Calculated properties

[r²SCAN] amorphous In-Ga-Zn oxide (In:Ga:Zn = 1:3:6), Zn atom (bonded to 4 O; 3.08 Å from the defect) at an O vacancy holding two H (charge +2; as one H on metal and a hydroxyl; the missing O was bonded to 4 Zn; nearest metals Zn at 1.8 Å, Zn at 2.1 Å, Zn at 2.7 Å, Zn at 2.9 Å and Ga at 3.5 Å) (remark: such values missed their lab check; a learned potential made the glass): ⁶⁷Zn NMR quadrupolar coupling parameter C_Q = -18.2 MHz, EFG asymmetry parameter η = 0.61
[PBEsol on HSE06 geometries] rutile SnO₂, Vac_O–Zn_Sn complex, charge +1, spin 1/2, about Cs symmetry, nucleus: Sn with 5 O at 1.95 to 2.04 Å, 3.93 Å from the atom with the most spin (remark: the isotropic part lacks core polarization): isotropic component of the tin-119 hyperfine tensor = 14.3 MHz, A_dip(¹¹⁹Sn) (A∥ = A_iso + 2A_dip) = -0.15 MHz
[RPBE on rescaled r²SCAN geometries] TiN (space group #225), cleavage fracture on a (100) plane decorated with Si_Ti substitutional defects, 2.79 Si/nm² (1 per 4 in-plane primitive cells), charge-neutral cell, cleaved between planes 2.12 Å apart, Ti and N in the outermost layer of both faces (remark: not checked against measurements): change in relaxed work of separation per Si atom (bulk-to-surface segregation energy, negative if embrittling) = 0.13 eV, relative change in relaxed work of separation with respect to the pure crystal = 2.7 %, energy per unit cross-sectional area to cleave into two relaxed surfaces = 2.10 J/m^2
[rev-vdW-DF2//r²SCAN+rVV10] Ge(111) surface with each topmost Ge atom bonded to one H atom, etch step (*Ge)3Ge(CH3) + H2O(g) → (*Ge)2Ge(CH3)(OH) + *GeH (H2O breaking the Ge-Ge back bond), 1.25 nm² surface cell (remark: not checked against measurements): reactant adsorption energy (negative if bound) = -0.12 eV, ΔE_rxn from isolated reactants to product = 0.99 eV